First-principles data

compound	symmetry	method	result
EuMo6S8	R-3	DFT (r2SCAN)	EF-referenced center of mass of the occupied S 3p partial DOS -3.79 eV
lanthanum tin phosphide La₄SnP₂	#122	r2SCAN+rVV10	EF-referenced center of mass of the occupied Sn 5p partial DOS -1.56 eV; number of electrons in occupied 3p states per P atom 3.7; EF-referenced center of mass of the occupied P 3p partial DOS -2.76 eV
CCo₂GeY	#63	DFT (r2SCAN)	EF-referenced center of mass of the occupied Ge 4p partial DOS -3.73 eV; number of electrons in occupied 2p states per C atom 3.2; EF-referenced center of mass of the occupied C 2p partial DOS -4.25 eV
barium manganese scandium selenide Ba₂MnScSe₅	#36	r2SCAN+rVV10	EF-referenced center of mass of the occupied Se 4p partial DOS -1.99 eV
LaSSe₂	#63	r2SCAN+rVV10	EF-referenced center of mass of the occupied S 3p partial DOS -2.54 eV
uranium ruthenium antimonide URuSb₂	#129	DFT (r2SCAN)	EF-referenced center of mass of the occupied Sb 5s partial DOS -9.71 eV; number of electrons in occupied 5p states per Sb atom 3.2; EF-referenced center of mass of the occupied Sb 5p partial DOS -3.39 eV
Tl2CuS6	C2/c	r2SCAN+rVV10	EF-referenced center of mass of the occupied S 3p partial DOS -3.81 eV
ScSnTe3	P21/m	r2SCAN+rVV10	EF-referenced center of mass of the occupied Te 5s partial DOS -10.86 eV; number of electrons in occupied 5p states per Te atom 4.4; EF-referenced center of mass of the occupied Te 5p partial DOS -2.26 eV
AsLa₄P₂Te	#10	r2SCAN+rVV10	EF-referenced center of mass of the occupied Te 5p partial DOS -3.57 eV
lanthanum lead selenide La₂PbSe	#141	r2SCAN+rVV10	EF-referenced center of mass of the occupied Pb 6p partial DOS -1.12 eV; number of electrons in occupied 4p states per Se atom 4.6; EF-referenced center of mass of the occupied Se 4p partial DOS -3.67 eV
SbSe₂Sn₄Te	#10	r2SCAN+rVV10	EF-referenced center of mass of the occupied Se 4p partial DOS -3.28 eV
AsS₅Y₆	#12	DFT (r2SCAN)	EF-referenced center of mass of the occupied S 3p partial DOS -5.54 eV
Br₂GdPY	#156	r2SCAN+rVV10	EF-referenced center of mass of the occupied P 3p partial DOS -3.30 eV; number of electrons in occupied 4p states per Br atom 5.3; EF-referenced center of mass of the occupied Br 4p partial DOS -4.97 eV
La6CP2S3	C2/m	r2SCAN+rVV10	EF-referenced center of mass of the occupied P 3p partial DOS -2.45 eV; number of electrons in occupied 3p states per S atom 4.6; EF-referenced center of mass of the occupied S 3p partial DOS -4.16 eV
lanthanum bismuth antimonide LaBiSb	#64	r2SCAN+rVV10	EF-referenced center of mass of the occupied Bi 6p partial DOS -2.34 eV; number of electrons in occupied 5s states per Sb atom 1.6; EF-referenced center of mass of the occupied Sb 5s partial DOS -8.67 eV; number of electrons in occupied 5p states per Sb atom 3.5; EF-referenced center of mass of the occupied Sb 5p partial DOS -1.89 eV
yttrium scandium telluride YSc₂Te₄	#12	r2SCAN+rVV10	EF-referenced center of mass of the occupied Te 5p partial DOS -3.48 eV
La6SnGe2Te3	C2/m	r2SCAN+rVV10	EF-referenced center of mass of the occupied Te 5s partial DOS -11.29 eV; number of electrons in occupied 5p states per Te atom 4.5; EF-referenced center of mass of the occupied Te 5p partial DOS -3.03 eV
PTeU	#139	DFT (r2SCAN)	EF-referenced center of mass of the occupied Te 5s partial DOS -11.21 eV; number of electrons in occupied 5p states per Te atom 4.2; EF-referenced center of mass of the occupied Te 5p partial DOS -2.86 eV
Y6TeSe2S3	C2/m	DFT (r2SCAN)	EF-referenced center of mass of the occupied Se 4p partial DOS -4.77 eV; number of electrons in occupied 3p states per S atom 4.6; EF-referenced center of mass of the occupied S 3p partial DOS -5.77 eV
Sc4Cr2In3C3	C2/c	DFT (r2SCAN)	EF-referenced center of mass of the occupied In 5p partial DOS -2.61 eV; number of electrons in occupied 2p states per C atom 3.4; EF-referenced center of mass of the occupied C 2p partial DOS -2.79 eV
SSe₃Te₄Y₈	#166	r2SCAN+rVV10	EF-referenced center of mass of the occupied Se 4p partial DOS -5.42 eV; number of electrons in occupied 3p states per S atom 4.5; EF-referenced center of mass of the occupied S 3p partial DOS -5.78 eV
CuGeSe₃	#11	r2SCAN+rVV10	EF-referenced center of mass of the occupied Se 4p partial DOS -3.33 eV
barium lanthanum nickel antimonide BaLaNi₂Sb₂	#164	r2SCAN+rVV10	EF-referenced center of mass of the occupied Ni 3d partial DOS -1.22 eV; number of electrons in occupied 5s states per Sb atom 1.6; EF-referenced center of mass of the occupied Sb 5s partial DOS -9.31 eV; number of electrons in occupied 5p states per Sb atom 4.1; EF-referenced center of mass of the occupied Sb 5p partial DOS -2.63 eV
barium palladium scandium sulfide BaPdScS₃	#63	DFT (r2SCAN)	EF-referenced center of mass of the occupied S 3p partial DOS -3.10 eV